DFT results

compound	symmetry	system	theory	result	measured
Mg3SiB2O12C2	C2, monoclinic	-	r2SCAN+rVV10	shear modulus μ 69 GPa; E-modulus 181 GPa	-
ε1-copper germanide	Pmmn, orthorhombic	spin-orbit: if heavy	phonons alone in r2SCAN, at 300 K	ρ_ph(300 K) 7.44 μΩ·cm; electronic mean free path ℓ at room temperature from r²SCAN, with any spin–orbit coupling correction included 13.2 nm	-
BPH4	Amm2, orthorhombic	-	r2SCAN+rVV10	ρ_calc 1.27 g/cc; cohesive energy 3.37 eV/atom	-
nickel(II) sulfide (NiS)	P42/m, tetragonal	-	r²SCAN	heat of formation -0.43 eV/atom	NiS (α): formation enthalpy -82 kJ/mol
Sc2Si4O11	C2221, orthorhombic	-	r²SCAN	heat of formation -3.26 eV/atom	-
SnZnCs2S4	C2/c, monoclinic	-	r2SCAN+rVV10	shear modulus μ 13 GPa; E-modulus 34 GPa	-
Rb4NaLu3Ta2O12	P21212	-	r2SCANh	average volume per atom 16.6 Å³ per atom	-
GaIn2Pd2	P-3m1, trigonal	-	r²SCAN	average volume per atom 18.6 Å³ per atom	-
GaNiMg2	F-43m, cubic	-	r2SCAN, for the best-conducting or the mean polarisation	lowest plasmon energy (best-conducting or mean polarization) 1.36 eV	-
Y4Si12O5	P-3m1, trigonal	-	r²SCAN	ρ_calc 3.46 g/cc; formation energy with respect to competing phases 32 meV/atom; cohesive energy 5.70 eV/atom	-
MoAc2SrO6	P21/c, monoclinic	-	r²SCAN	net magnetic moment μ 0.00 μB per atom	-
Cs2Ga2TaVO9	P21/m	temperature: 300	Boltzmann equation in PET-MAD, on a structure that the potential relaxed and DFT didn't	off-diagonal share of the lattice thermal conductivity at room temperature in an MLIP-based BTE calculation 30.61 %; four-phonon scattering fraction for heat-carrying phonons at room temperature (BTE, MLIP) 18.6 %; MLIP-BTE mean free path Λ_50 at 50% thermal conductivity accumulation at room temperature 7.6 nm; κ_L along a at room temperature (MLIP, BTE) 1.06 W/(m K); κ_lat along the b axis at room temperature from the phonon Boltzmann equation with a machine-learned potential 1.34 W/(m K); lattice contribution to the c-axis thermal conductivity at room temperature from Boltzmann transport theory with a machine learning potential (MLP) 1.13 W/(m K)	-